{"formula": "tantalum niobium molybdenum carbide (TaNb2MoC2)", "sg": "P3m1, #156", "case": "N incorporated on the C sublattice (next to 6 Nb), 1 in 8", "xc": "optPBE-vdW", "remark": "doubtful: it includes the strain energy of another functional's geometry", "energy of substitution [eV]": -1.04}
{"formula": "calcium rhodium nickel boride (Ca2Rh4NiB4)", "sg": "Fmmm, #69", "case": "Au incorporated on the Rh sublattice (site 1 of 2), 1 in 12", "xc": "PET-OMat-S (machine-learned potential)", "energy of substitution [eV]": 1.68}
{"formula": "orthorhombic SiS2", "case": "Ru incorporated on the Si sublattice, 1 in 16", "xc": "r2SCAN+rVV10", "energy of substitution [eV]": 3.01}
{"formula": "LiH2OCl", "sg": "Pmma", "case": "F substituting for O, 1 in 8", "xc": "r2SCAN+rVV10", "remark": "doubtful: the cell's symmetry or starting geometry may have kept it from a lower structure", "energy of substitution [eV]": 4.79}
{"formula": "orthorhombic SrCuO2", "case": "Ru incorporated on the Cu sublattice, 1 in 8", "xc": "BLYP", "remark": "doubtful: it includes the strain energy of another functional's geometry", "energy of substitution [eV]": 0.50}
{"formula": "InSeO3F", "sg": "P21/m", "case": "As substituting for O (2-fold site), 1 in 12", "xc": "MACE-MPA-0 (machine-learned potential)", "energy of substitution [eV]": 4.21}
{"formula": "BeAl2SiN4", "sg": "I-42m, #121", "case": "Pb incorporated on the Al sublattice, 1 in 16", "xc": "LAK", "remark": "doubtful: it includes the strain energy of another functional's geometry", "energy of substitution [eV]": 8.18}
{"formula": "Ag3NO3Se", "sg": "R3c, #161", "case": "Ge incorporated on the N sublattice, 1 in 4", "xc": "HSE06", "remark": "doubtful: it includes the strain energy of another functional's geometry", "energy of substitution [eV]": 0.20}